compound, symmetry, case, theory, result
rhombohedral SrPd₃PtAg, "R3m, #160", -, PET-OMAD-S (machine-learned potential), mean atomic volume 17.9 Å³/atom
Fr2RhF5, P4/mmm, "-3% biaxial strain in the (001) plane, other dimensions held", LDA, DOS within ~0.2 eV of E_F 0.806 states/eV per atom; electron spin polarization in an energy window around E_F -34.62 %; maximum site-projected spin moment 0.226 μB